First-principles data

Within r2SCAN+rVV10, NaCeIn₄S₈ (No. 160) is found to have an energy of formation of -1.08 eV/atom. Within r2SCAN+rVV10, GdHICl (No. 164) is found to have an energy of formation of -1.73 eV/atom. Within DFT (r2SCAN), Ba₃Rh₂Al₃ (No. 62) is found to have an energy of formation of -0.41 eV/atom. Within r2SCAN+rVV10, C₆H₈O₄ (No. 1) is found to have an energy of formation of -0.47 eV/atom. Within DFT (r2SCAN), AgF (No. 193) is found to have an energy of formation of -1.10 eV/atom. In experiments on AgF (rock salt (B1), Fm-3m), the formation enthalpy is -204.6 kJ/mol (298.15 K). Ba₂PtBi₆ (No. 164) was studied in r2SCAN+rVV10, where its energy of formation equals -0.54 eV/atom. Within DFT (r2SCAN), HfPd₆Al₅ (No. 71) is found to have an energy of formation of -0.83 eV/atom. Within DFT (r2SCAN), BaCaMgIn (No. 216) is found to have an energy of formation of -0.31 eV/atom. Within DFT (r2SCAN), Ca6PdSi2 (P-62m) is found to have an energy of formation of -0.44 eV/atom. PaHTe₂ (No. 160) was studied in r2SCAN+rVV10, where its energy of formation equals -0.92 eV/atom. Within DFT (r2SCAN), Na2ErYS4 (P2/m) is found to have an energy of formation of -2.15 eV/atom. NiAsSe (No. 14) was studied in DFT (r2SCAN), where its energy of formation equals -0.32 eV/atom.